First-principles data

Within PBE, Ti3Sb (space group Cmcm) is found to have a shear modulus of 44 GPa and a Young's modulus of 117 GPa.
W2CoP2 (space group P-4m2) was studied in r2SCAN, where its shear modulus equals 124 GPa and its Young's modulus equals 322 GPa.